{"compound": "Ca₂TaHfO₆", "space_group": "R3", "method": "MACE-MPA-0 (machine-learned potential)", "B0 [GPa]": 144}
{"compound": "SrCaS₄", "space_group": "P4/nbm", "method": "PET-OMAD-S (machine-learned potential)", "isotropic shear modulus μ (Hill approximation) [GPa]": 33.64, "Hill Young's modulus EH [GPa]": 84.00, "c11 [GPa]": 92.48, "c12 [GPa]": 54.59, "c13 [GPa]": 28.18, "c33 [GPa]": 96.71}